DFT results

| formula | symmetry | system | functional | remark | result |
|---|---|---|---|---|---|
| amorphous InGaZnO4 (a-InGaZnO4) | - | O atom (bonded to 1 In and 2 Ga; 3.70 Å from the defect) at an O vacancy holding one H (charge +1; as H on metal; the missing O was bonded to 1 In, 2 Ga and 1 Zn; nearest metals Ga at 1.9 Å, Zn at 2.1 Å, In at 2.3 Å, Ga at 2.5 Å and Ga at 2.9 Å) | LAK on r²SCAN geometries | such values missed their lab check; a learned potential made the glass | ¹⁷O quadrupolar coupling constant C_Q 5.51 MHz |
| amorphous oxide with a metal composition of In:Ga:Zn = 10:1:1 | - | O atom (bonded to 4 In at 2.10 to 2.58 Å), quenched sample no. 2, free of defects | r²SCAN with semicore states | such values missed their lab check; a learned potential made the glass | ¹⁷O quadrupolar coupling constant C_Q -2.98 MHz |
| gaseous MeNH2 | - | name: methylamine | ωB97X-D3(BJ) | - | Hirshfeld charge summed over the atoms of the CH3 moiety 0.04 e; Hirshfeld charge summed over the atoms of the NH2 moiety -0.04 e |
| LuRuB4 (lutetium ruthenium boride) | Pbam | r²SCAN geometry, c < a < b setting | r²SCAN + Boltzmann transport with a constant mean free path | not checked against measurements | [ρ(B) − ρ(0)]/ρ(0) (orbital, B ⊥ J, mean of three axes, Bλ = 100 T nm) 1.1 %; [ρ(B) − ρ(0)]/ρ(0) (orbital, B ⊥ J, mean of three axes, Bλ = 1000 T nm) 38 %; longitudinal orbital magnetoresistance Δρ/ρ at Bℓ = 100 T nm, averaged over three axes 0.29 %; longitudinal orbital magnetoresistance Δρ/ρ at Bℓ = 1000 T nm, averaged over three axes 7.2 % |
| gaseous Ir(O2CH)2 | - | name: bis(formato)iridium | ωB97M-V without VV10//ωB97X-D3(BJ) | not checked against measurements | mean static electronic polarizability ⟨α⟩ 10.3 Å^3 |
| amorphous In-Ga-Zn oxide (In:Ga:Zn = 1:3:6) | - | Ga atom (neighbours O at 1.86, 1.87 and 1.93 Å; nearest metal Zn at 3.03 Å; 1.75 Å from the defect) with the most spin in its sphere at an O vacancy (charge +1; the missing O was bonded to 2 Ga and 1 Zn; nearest metals Ga at 1.7 Å, Zn at 2.6 Å, Zn at 3.1 Å, Ga at 3.2 Å and Zn at 3.5 Å) | DFT (r2SCAN) | a learned potential made the glass; this form is never the stable one in HSE06 | atomic s spin population ρ_s in the PAW sphere 0.168 electrons; p-orbital spin population in the atom's PAW sphere 0.126 electrons; d spin density integrated over the atom's PAW sphere -0.001 electrons |
| adsorbate-free Mo(110) | - | B atom (bonded to 3 F, and to 3 Mo of the surface) of intact adsorbed BF3, adsorbed at a surface density of 0.89 × 10¹⁴ per cm² | r²SCAN ΔSCF on r²SCAN+rVV10 geometries | not checked against measurements | shift in B 1s core ionisation energy (binding energy plus adsorbate-free surface work function) relative to boron attached to 3 F in BF3 gas -5.60 eV; boron 1s chemical shift (initial-state part, relative to boron bonded to 3 F in BF3 vapour, after adding the work function of the surface without adsorbates) -0.52 eV; screening contribution to the B 1s binding energy shift with respect to B bound to 3 F in gaseous BF3, with the work function of the adsorbate-free surface added -5.08 eV |
| α-cristobalite SiO2(101) with 4.9 F per nm² | - | ligand transfer F* + SiCl4 → Cl* + SiFCl3, which hands Cl to a top Si atom (originally bonded to 3 O and 1 F), 1.63 nm² cell | r²SCAN+rVV10 | - | q_Bader(F, reacting atom) at the TS -0.90 e; q_Bader(Cl, reacting atom) at the TS -0.72 e |
| Si(100)-(2×1):H with one H bonded to each Si of every dimer | - | band of the rock of CH2 bonded to C and Si (mixed with the symmetric Si-O stretch of O bonded to C and Si; 2 modes per cell) at the reacting site after the step Si-H* + Si(nPr)(OMe)3 → Si-Si(nPr)(OMe)2* + MeOH, cell area 1.2 nm² | DFT (PBEsol) | not checked against measurements; the product may have lower forms; rough, from few k-points | in-plane infrared intensity I_x + I_y per cell 79 km/mol |
| OCH3⁻ formation from CF3OCH3 by gas-phase DEA with loss of neutral CF3 | - | parent molecule: methyl trifluoromethyl ether | ωB97M-V//ωB97X-D3(BJ) | not checked against measurements | thermochemical onset at 0 K 3.00 eV |
| gas-phase reaction MoH2Cp2 + Si(NH2)3 → MoHCp2 + SiH(NH2)3 | - | second reactant: a molecular model of a K centre, which is a threefold Si with an unpaired electron; surface modeled: silicon nitride | PW6B95-D3(BJ)//ωB97X-D3(BJ) | not checked against measurements | Δ‡H at 298 K (doublet PES, referenced to separated reactants) -55.7 kJ mol⁻¹ |
| adsorbate-free Cu(111) | - | Br atom (in Br2Ge; bonded to Ge, and to 3 Cu of the surface; one of 2 alike) of reacted GeBr4 (split into Br2Ge (on Cu) and 2 × Br (on Cu)), adsorbed at a surface density of 1.14 × 10¹⁴ per cm² | r²SCAN+rVV10 | other products may be lower | d(Br–Ge) 2.75 Å; shortest adsorbate–surface Br–Cu distance 2.56 Å; distance from Br to the farthest surface Cu atom bonded to it 2.78 Å; height above the topmost non-hydrogen atom of the adsorbate-free surface 2.2 Å |